HSE06 hybrid DFT predicts that BSi2P in I-42d has a bulk modulus B of 129 GPa.

DFT-LDA predicts that the (0001) surface of MgCu2Zn4 in R-3m (18.5 Å film) has a vacuum work function of 4.16 eV.

HSE06 hybrid DFT predicts that the Sc$_{4}$SiPS$_{2}$(100) surface in I$\bar{4}$m2, #119 (film thickness 7.9 Å) has a vacuum work function of 3.45 eV.

r2SCAN meta-GGA gives the Th$_{2}$N$_{2}$S(11$\bar{2}$0) surface in P$\bar{3}$m1, #164 (film thickness 12.0 Å) an ionization potential of 3.73 eV.

HISS gives the Y$_{4}$CSn$_{2}$(100) surface in I4/mmm, #139 (film thickness 7.1 Å) (remark: doubtful: it includes the strain energy of another functional's geometry) a surface formation energy of 1.29 J m-2.

DFT (PBEsol) gives beta-Mn-type Al$_{2}$Mo$_{3}$C a formation energy of -0.21 eV per atom.

DFT (PBEsol) predicts that a neutral silver vacancy (V$_{\mathrm{Ag}}$) in In$_{2}$AgSc$_{3}$ in P4/mmm, #123 (simulation box of 24 atoms) has a DOS within ~0.4 eV of E$_{F}$ of 0.892 states/eV per atom.

DFT (PBEsol) gives AlAu$_{2}$Ti$_{5}$ in I4/mmm, #139 a DOS within ~0.4 eV of E$_{F}$ of 1.045 states/eV per atom.

HISS gives the Au$_{2}$Ni(001) surface in C2/m, #12 (film thickness 6.7 Å) a net spin moment of 0.34 μB per atom.

BLYP gives the RuHfSi(100) surface in Pnma, #62 (film thickness 9.5 Å) a vacuum work function of 4.14 eV.

DFT-LDA predicts that substitutional selenium on the phosphorus site (Se$_{\mathrm{P}}$) in UPTe in I4/mmm, #139 (on 1 of 10 sublattice sites) (remark: doubtful: it includes the strain energy of another functional's geometry) has a substitution energy of -0.02 eV.

DFT (PBEsol) gives Si substituting for Al in Zr2InAl in P4/mmm (1 in 8) a DOS within ~0.4 eV of E$_{F}$ of 0.656 states/eV per atom.

r2SCAN meta-GGA gives AlGa$_{4}$AsSb$_{4}$ in R3m, #160 a formation energy of -0.26 eV per atom.

DFT-LDA predicts that MgZn2V2O8 in C2/m has a calculated band gap E$_{g}$ of 2.86 eV.

r2SCAN meta-GGA gives substitutional indium on the silicon site (In$_{\mathrm{Si}}$) (6-fold site) in Sn$_{2}$GeSi$_{3}$N$_{8}$ in C2/m, #12 (on 1 of 6 sublattice sites) a substitution energy of 3.60 eV.

MACE-MPA-0 (machine-learned potential) gives Ba2Cu3BiO6 in P4/mmm a C$_{44}$ of 12.70 GPa, an isotropic Poisson ratio (VRH) of 0.316, a longitudinal wave speed c$_{L}$ in a polycrystal of 3.970 km/s, a polycrystalline shear wave velocity of 2.061 km/s and a Debye temperature from elastic wave velocities of 272.9 K.

rev-vdW-DF2 gives a sheet of Re$_{2}$SeTe$_{3}$ in P$\bar{1}$, #2 (1L nanosheet) an ionization potential of 4.77 eV.

r2SCAN meta-GGA gives the In$_{5}$PAs$_{2}$Sb$_{2}$(100) surface in Imm2, #44 (film thickness 8.8 Å) an avg. NN distance r$_{NN}$ of 2.633 angstrom, a film thickness t from the outermost nuclear positions of 7.611 angstrom and a minimum interatomic distance of 2.525 angstrom.

optPBE-vdW predicts that a neutral germanium antisite on the silver site (Ge$_{\mathrm{Ag}}$) (site 3 of 3) in SnAg$_{4}$Sr$_{2}$Ge$_{3}$ in P$\bar{4}$m2, #115 (30-site supercell, all Δμ = 0 relative to the elemental phases) (remark: doubtful: it includes the strain energy of another functional's geometry) has a ΔE$_{f}$ of 0.11 eV.

PET-OMat-S (machine-learned potential) gives TiZrSiGe in Pm, #6 a Voigt–Reuss–Hill shear modulus of 72.44 GPa, an E$_{VRH}$ of 183.5 GPa, an isotropic Poisson ratio (VRH) of 0.267, a longitudinal wave speed c$_{L}$ in a polycrystal of 6.244 km/s, a polycrystalline shear wave velocity of 3.522 km/s and a Debye temperature from elastic wave velocities of 453.2 K.

SG4 predicts that Pd$_{3}$Te$_{2}$ in R32, #155 (remark: doubtful: it includes the strain energy of another functional's geometry) has a formation energy of -0.39 eV per atom.

DFT (PBEsol) predicts that Zn$_{4}$Pd$_{2}$Ba$_{3}$ in C2/m, #12 has a calculated band gap E$_{g}$ of 0.00 eV.

SevenNet-0 (machine-learned potential) predicts that Ba2SrMg in P4/mmm (remark: without LO-TO splitting) has a highest Γ-point phonon frequency of 139 cm^-1.

r2SCAN+rVV10 gives the VCuK$_{2}$Se$_{4}$(100) surface in Fddd, #70 (film thickness 5.5 Å) a net spin moment of 0.12 μB per atom.